Simulation summary

Compound, Symmetry, Method, Refractive index at long wavelengths, Electronic permittivity, Refractive index at 589 nm, Abbe number, Onset of direct absorption at 1 per μm [eV], Computed onset above band gap [eV]
Na3Li3V2F12, R-3c, r2SCAN+U shifted to the HSE06 gap, 1.42, 2.01, 1.43, 76, 7.26, 3.61